DFT results

According to ωB97M-V//ωB97X-D3(BJ), the gas-phase dissociation Ti(OMe)4⁻ → Ti(OMe)3⁻ + OCH3 (remark: not checked against measurements) has a dissociation energy at 0 K of 4.25 eV.